GeNiRhSi₃ [P2/m] by optPBE-vdW (remark: doubtful: it includes the strain energy of another functional's geometry) -> E_f -0.2 eV/atom
Cs2SiH6 [Fm-3m], +2% uniaxial strain along [001], other dimensions held by HSE06 hybrid DFT -> calculated minimum vertical band gap 3.696 eV, strain-induced change in total energy 0.625 meV atom⁻¹, axial stress under uniaxial loading (tensile positive) 0.538 GPa
antifluorite GeMg₂ [Fm3̄m], +1% uniaxial deformation along [001] by DFT (PBEsol) -> median ħω of optical transitions 2.705 eV, strain-induced change in total energy 0.662 meV atom⁻¹, axial stress under uniaxial loading (tensile positive) 1.041 GPa
ScInSe2 [P-3m1] by DFT-LDA -> E_f -1.2 eV/atom
CuCr4AlSe8 [F-43m], +2% uniaxial strain along [110] by optB86b-vdW -> largest local spin magnetic moment μ_spin 2.924 Bohr magnetons
NbW₄ [I4/m] by DFT (PBEsol) (remark: without LO-TO splitting) -> maximum zone-center phonon frequency (no LO-TO splitting) 259 cm⁻¹
MgTi2Pt4Zn [R-3m] by HSE06 hybrid DFT -> near-Fermi-level density of states (DOS, window half-width ≈ 0.2 eV) 0.508 states/eV per atom
NiTi₈ [I4/mmm] by MACE-MPA-0 (machine-learned potential) (remark: without LO-TO splitting) -> maximum zone-center phonon frequency (no LO-TO splitting) 207 cm⁻¹